{"formula": "Cu3Se2", "sg": "Imma", "xc": "HSE06 hybrid DFT", "calculated VBM–CBM gap [eV]": 0.00}
{"formula": "Be7O6S", "sg": "#146", "xc": "HSE06 hybrid DFT", "calculated VBM–CBM gap [eV]": 6.57}
{"formula": "LiAl5Sb4Te2", "sg": "#5", "xc": "r2SCAN+rVV10", "mass density [g/cm^3]": 4.19, "cohesive energy per atom [eV atom⁻¹]": 3.44}
{"formula": "MgTaCoOs", "sg": "F-43m", "xc": "r2SCAN meta-GGA", "shear modulus [GPa]": 102, "tensile modulus [GPa]": 259}
{"formula": "RbTiO3", "sg": "#12", "xc": "r2SCAN meta-GGA", "mass density [g/cm^3]": 3.77, "energy above the convex hull of competing phases [meV per atom]": 65, "cohesive energy per atom [eV atom⁻¹]": 5.34}
{"formula": "CaBiAlTiO6", "sg": "R3", "case": "start: r²SCAN", "xc": "G0W0@r2SCAN", "smallest vertical quasi-particle gap at the G₀W₀ level with an r²SCAN reference [eV]": 5.19, "G₀W₀/r²SCAN gap difference Eg(direct) − Eg(fundamental) [eV]": 0.38}
{"formula": "Ta2Co2AlGe", "sg": "#115", "case": "(1 0 1) face", "xc": "r2SCAN meta-GGA", "E_surf [J m-2]": 2.21}
{"formula": "TaNb2O6", "sg": "#136", "xc": "r2SCAN meta-GGA", "average volume per atom [Å^3/atom]": 11.9}
{"formula": "Bi3AsO6", "sg": "#11", "xc": "r2SCAN meta-GGA", "mass density [g/cm^3]": 7.94, "cohesive energy per atom [eV atom⁻¹]": 3.94}
{"formula": "Ge2Si", "sg": "P-42m", "xc": "r2SCAN meta-GGA", "shear modulus [GPa]": 61, "tensile modulus [GPa]": 146}
{"formula": "Pb2ZrTcO6", "sg": "#14", "xc": "r2SCAN meta-GGA", "net spin moment [μB/atom]": 0.00}
{"formula": "Ni5IrTe4", "sg": "#6", "case": "(0 0 1) face, slab: large", "xc": "r2SCAN meta-GGA", "energy of hydrogen adsorption with the regularized-restored SCAN (r²SCAN) functional [eV]": -0.48, "energy of sulfur adsorption with the regularized-restored SCAN (r²SCAN) functional [eV]": -0.04, "E_ads(H) − E_ads(S) (r2SCAN) [eV]": -0.44}
{"formula": "Lu2O(CO3)2", "sg": "#84", "xc": "r2SCAN+rVV10", "net spin moment [μB/atom]": 0.00}
{"formula": "Zr6Pd16Zn7", "sg": "Fm-3m", "case": "(100) surface", "xc": "r2SCAN meta-GGA", "E_surf [J m-2]": 1.53}
{"formula": "Hf4Ta2Mo4Pb3", "sg": "P4/mmm", "xc": "r2SCAN meta-GGA", "net spin moment [μB/atom]": 0.00}
{"formula": "Li2H4TeO6", "sg": "#12", "case": "scheme: MBD-FI, parts: layers", "xc": "HSE06+MBD-FI (on r2SCAN+D4's structures)", "remark": "unreliable with an alkali metal", "exfoliation energy at the HSE06+MBD-FI level [meV/Å^2]": 87.4}
{"formula": "AgSbO3", "sg": "#51", "xc": "r2SCAN meta-GGA", "formation energy per atom [eV atom⁻¹]": -1.11}
{"formula": "Sr3Al2Si3O12", "sg": "Ia-3d", "xc": "HSE06 hybrid DFT", "calculated VBM–CBM gap [eV]": 6.40}
{"formula": "ScZrOs2", "sg": "#225", "case": "(1 1 0) face", "xc": "r2SCAN meta-GGA", "WF [eV]": 4.28}
{"formula": "YGe", "sg": "#62", "xc": "r2SCAN meta-GGA", "bulk modulus B [GPa]": 85}
{"formula": "CaLu2O4", "sg": "P4122", "case": "(001) surface", "xc": "r2SCAN meta-GGA", "remark": "may be polar", "E_surf [J m-2]": 1.83}
{"formula": "CaTi4O6", "sg": "#63", "xc": "r2SCAN meta-GGA", "formation energy per atom [eV atom⁻¹]": -3.01}
{"formula": "Rb8MnW3O16", "sg": "Pm", "xc": "r2SCAN+U", "mass density [g/cm^3]": 4.56, "energy above the convex hull of competing phases [meV per atom]": 12}
{"formula": "KSc3In2Se6", "sg": "Cmcm", "xc": "r2SCAN meta-GGA", "calculated direct band gap [eV]": 1.07, "calculated E_gap with SO coupling [eV]": 0.80}